{"formula": "Al8As7Sb", "sg": "I-42m, no. 121", "xc": "PBEsol", "mean electron effective mass [electron masses]": 0.31}
{"formula": "titanium orthosilicate", "sg": "Cmmm, no. 65", "case": "lattice parameters set to GeSiO4 values", "xc": "PBEsol", "remark": "doubtful", "static dielectric constant": 41.5, "experiment": "Ti0.5Si0.5O2 (alloy): static permittivity 23 (sol-gel film calcined at 600 C, 0.5 kHz to 13 MHz, approximate)"}
{"formula": "Na2ZnGeTe4", "sg": "I-4, no. 82", "case": "lattice parameters set to Na2ZnSnTe4 values", "xc": "HSE06", "computed band gap [eV]": 1.98}
{"formula": "Cu4Ca2SiGeS8", "sg": "Amm2", "xc": "SevenNet-l3i5 (machine-learned potential)", "bulk modulus [GPa]": 59}